Computed values

* Mn2NiIn3 [P4/mmm, tetragonal], +3% biaxial strain in the (110) plane, other dimensions held: PBEsol mean distance to the nearest neighbour 2.773 Å, shortest distance from Ni to its first shell of neighbours 2.690 Å, longest distance from Ni to its first shell of neighbours 3.045 Å
* Mg2GaAl3O8 [R3m, rhombohedral]: SevenNet-l3i5 (machine-learned potential) bulk modulus 178 GPa
* Ta4Pt3 [P6/mmm]: PBEsol formation energy -0.49 eV per atom
* Ti3MoAl2 [Cmmm, orthorhombic], +1.5% biaxial strain in the (100) plane: r2SCAN lattice constant a 4.486 Å, lattice constant b 13.78 Å, lattice constant c 6.333 Å, density 4.980 g/cm³, mean distance to the nearest neighbour 2.723 Å, shortest distance from Mo to its first shell of neighbours 2.701 Å